Simulation summary

With r2SCAN+rVV10 on r2SCAN geometries, we obtain for Al_i in amorphous TiO₂ (q = +3, EF = Eg/2 above the VBM, average of the lowest-energy sites of all cells) (remark: not checked against measurements; a learned potential made the glass) a dissolution energy relative to bulk Al of -6.88 eV and an E_sol (ref. free Al atom) of -10.61 eV.

With rev-vdW-DF2 on r2SCAN+rVV10 geometries, we obtain for one HF molecule in amorphous SiBCN containing 8 atomic percent hydrogen (modeled as Si₂₈B₂₄N₅₄C₈H₁₀) (lowest-energy solute site in one amorphous cell, centred 2.58 Å from the nearest atom of the solute-free host, minimum solute–host separation r(H–N) = 1.60 Å) (remark: not checked against measurements; the glass is a bond-switching model; for the intact gas, which may also react with the glass) a solution energy E_sol (gas-phase reference, negative = bound) of -0.81 eV.

With r2SCAN+rVV10 on rescaled r2SCAN geometries, we obtain for the Br–vacancy complex in Mo (Im-3m) (bromine uptake from HBr with H₂ evolution, at a site bordered by 14 Mo, counting the cost of creating the vacancy) (remark: not checked against measurements) an energy of solution ΔE_sol (ZPE not included) of 3.81 eV and a dissolution energy with r2SCAN zero-point correction of 3.80 eV.

With r2SCAN+rVV10 on rescaled r2SCAN geometries, we obtain for the Br–vacancy complex in Ir (Fm-3m) (bromine uptake from HBr with H₂ evolution, at a site bordered by 12 Ir, counting the cost of creating the vacancy) (remark: not checked against measurements) an energy of solution ΔE_sol (ZPE not included) of 5.22 eV and a dissolution energy with r2SCAN zero-point correction of 5.21 eV.

Calculations on Na_i in amorphous In₂O₃ (q = +1, EF = Eg/2 above the VBM, average of the lowest-energy sites of all cells) with PBEsol on r2SCAN geometries (remark: not checked against measurements; a learned potential made the glass) yield a dissolution energy relative to bulk Na of -2.40 eV and an E_sol (ref. free Na atom) of -3.56 eV.

Calculations on one CH4 molecule in organosilicate glass (SiCOH) with two methyl groups to three Si (modelled as Si27C18O45H54) (at one cell's lowest site, centred 2.58 Å from the nearest atom of the undisturbed glass, closest contact H to H 2.34 Å) with r2SCAN+rVV10 (remark: not checked against measurements; the glass is a bond-switching model) yield a solution energy E_sol (gas-phase reference, negative = bound) of -0.22 eV and a zero-point energy (ZPE) contribution to the energy of solution of 0.06 eV.

Calculations on Ag on Ti's site in Ti2N (P42/mnm) with PBEsol on r2SCAN geometries (remark: not checked against measurements) yield a solution energy of Ag relative to bulk Ag and bulk Ti of 4.17 eV.

Calculations on a zinc-for-titanium substitution (Zn_Ti) in AlN₂Ti (I4₁/amd) (alloy with ordered site occupancies) with PBEsol on r2SCAN geometries (remark: not checked against measurements) yield a solution energy of Zn relative to bulk Zn and bulk Ti of 3.62 eV.

Calculations on one CO2 molecule in amorphous Si4O5N2 (at one cell's lowest site, centred 2.7 Å from the nearest atom of the undisturbed glass, closest contact C to O 2.74 Å) with rev-vdW-DF2 on r2SCAN+rVV10 geometries (remark: not checked against measurements; a learned potential made the glass; for the intact gas, which may also react with the glass) yield a solution energy E_sol (gas-phase reference, negative = bound) of -0.27 eV.

Calculations on one He atom in amorphous Zr2Al2O7 (at one cell's lowest site, centred 2.29 Å from the nearest atom of the undisturbed glass, closest contact He to O 2.38 Å) with PBE0-D3(BJ) on r2SCAN+rVV10 geometries (remark: not checked against measurements; a learned potential made the glass) yield a solution energy E_sol (gas-phase reference, negative = bound) of 0.19 eV.

Calculations on an interstitial iodine atom (Iᵢ) in NTi (Fm-3m) (energetically most favorable site, I dislodges N and takes its place, 6 Ti and 13 N around I, host N moved off regular sites, for HI decomposing to dissolved I and free H₂) with RPBE on rescaled r2SCAN geometries (remark: not checked against measurements; the small cell strains the interstitial, raising its energy) yield an energy of solution ΔE_sol (ZPE not included) of 14.15 eV and a dissolution energy with r2SCAN zero-point correction of 14.19 eV.

With PBEsol on r2SCAN geometries, we obtain for an interstitial Na solute atom in amorphous Si:H with c_H = 10 at.% (q = +1, EF = Eg/2 above the VBM, average of the lowest-energy sites of all cells) (remark: not checked against measurements; a learned potential made the glass; the glass settled further in some cells) a dissolution energy relative to bulk Na of -0.87 eV and an E_sol (ref. free Na atom) of -2.02 eV.

With HSE06 on r2SCAN geometries, we obtain for an extra Zn atom in organosilicate glass (SiCOH) with two methyl groups to three Si (charge +2, Fermi level at mid-gap, mean over cells' lowest sites) (remark: not checked against measurements; the glass is a bond-switching model) an E_sol (ref. free Zn atom) of 1.82 eV.

With HSE06 on r2SCAN geometries, we obtain for interstitial Bi in organosilicate glass (SiCOH) with a CH3/Si ratio of 2/3 (q = +2, EF = Eg/2 above the VBM, average of the lowest-energy sites of all cells) (remark: not checked against measurements; the glass is a bond-switching model) an E_sol (ref. free Bi atom) of 2.56 eV.

Calculations on Cl bound to the Ni vacancy in AlNi (Pm-3m) (Cl adjacent to 8 Al and 6 Ni, including the cost of creating the Ni vacancy, relative to gas-phase Cl₂ and pure nickel) with r²SCAN (remark: not checked against measurements) yield an energy of solution ΔE_sol (ZPE not included) of 3.76 eV and a heat of solution with zero-point correction of 3.77 eV.

With RPBE on rescaled r2SCAN geometries, we obtain for interstitial H in TiAl (P4/mmm) (most stable site, H next to 2 Al and 4 Ti, H taken from H2 gas) (remark: not checked against measurements; run without spin, though r2SCAN would give the crystal moments) an energy of solution ΔE_sol (ZPE not included) of 0.09 eV and a dissolution energy with r2SCAN zero-point correction of 0.12 eV.

Calculations on one triplet O2 molecule in a-SiO₂ with a low mass density (min.-energy site, 1 cell, d(center–nearest atom) = 3.15 Å in pristine glass, min. contact d(O···O) = 3.11 Å) with r2SCAN+rVV10 (remark: not checked against measurements; the glass is a bond-switching model; the search can miss sites where the gas takes an electron or reacts) yield a solution energy E_sol (gas-phase reference, negative = bound) of -0.29 eV and a zero-point energy (ZPE) contribution to the energy of solution of 0.02 eV.

Calculations on Cu_i in amorphous Al₂SiO₅ (q = -1, EF = Eg/2 above the VBM, average of the lowest-energy sites of all cells) with DD-PBE0 on r2SCAN geometries (remark: not checked against measurements; a learned potential made the glass) yield an E_sol (ref. free Cu atom) of 0.89 eV.

Calculations on Zr on Al's site in TiAl3 (I4/mmm) (the lowest of the inequivalent sites, rich limits set by the pure elements or spontaneous vacancies, ignoring other compounds) with optB86b-vdW on r2SCAN geometries (remark: not checked against measurements) yield a defect formation energy of dissolved Zr, Ti-rich chemical potentials, bulk Zr reference of -0.09 eV and a defect formation energy of dissolved Zr, Al-rich chemical potentials, bulk Zr reference of 0.45 eV.

Calculations on Ru_i in amorphous Zr₂Al₂O₇ (q = +2, EF = Eg/2 above the VBM, average of the lowest-energy sites of all cells) with r²SCAN (remark: not checked against measurements; a learned potential made the glass; the glass settled further in some cells) yield a dissolution energy relative to bulk Ru of 2.57 eV and an E_sol (ref. free Ru atom) of -3.71 eV.

Calculations on Al_i in amorphous Al₂SiO₅ (q = +1, EF = Eg/2 above the VBM, average of the lowest-energy sites of all cells) with r2SCAN+rVV10 on r2SCAN geometries (remark: not checked against measurements; a learned potential made the glass) yield a dissolution energy relative to bulk Al of -0.50 eV and an E_sol (ref. free Al atom) of -4.24 eV.

With r²SCAN, we obtain for an interstitial carbon atom (Cᵢ) in Al₂Pt (Fm-3m) (most stable site, C next to 1 Pt and 4 Al, host Pt displaced off the lattice sites, C taken from diamond) (remark: not checked against measurements; a lower, broken-up form of the interstitial isn't counted) an energy of solution ΔE_sol (ZPE not included) of 2.73 eV.

With DD-PBE0 on r2SCAN geometries, we obtain for an extra Al atom in amorphous SiO2 with one OH group to six Si (charge +1, Fermi level at mid-gap, mean over cells' lowest sites) (remark: not checked against measurements; the glass is a bond-switching model; the glass settled further in some cells) an E_sol (ref. free Al atom) of -5.35 eV.

Calculations on an interstitial tungsten atom (Wᵢ) in CMo₂ (Pbcn) with r²SCAN (remark: not checked against measurements; it pushes an atom of Mo off its site) yield a dissolution energy of W, referenced to bulk W of 6.04 eV.